First-principles data

compound  space group  case  method  remark  result
Mg5ZnO6  P2/m, monoclinic  substitutional Sb impurity at the Zn site, on 1 of 4 sublattice sites  PBE  -  substitution energy E_sub 5.0 eV
(110) Fe2CoNi surface  P4/mmm, tetragonal  thickness t = 6.0 Å  LDA  -  magnetic moment 1.9 Bohr magnetons per atom
(0001) β-trisilicon tetranitride surface  -  thickness t = 7.3 Å  HSE06@PBE  -  ionization potential (IP) 6.7 eV
Ga6Te2SeS3  -  sheet  r2SCAN  doubtful: the cell and its end members may not have kept one structure  E_mix (reference: Ga2TeS and Ga2SeS sheets of the same type) -2.940 meV atom⁻¹